Calculated properties

At the r2SCAN level, monoclinic Nb2 O6 Ta1(0 1 1) surface (space group P2_1/c) shows a surface energy γ of 1.4 J/m2.